Computed values

monoclinic WVO5 (C2/c, monoclinic) by vdW-DF-cx => calculated E_gap 0.00 eV
monoclinic Al2Ga4P3As3 (Pm, monoclinic), +3.6% [100] uniaxial strain by LDA (remark: doubtful) => electron band mass 0.18 m₀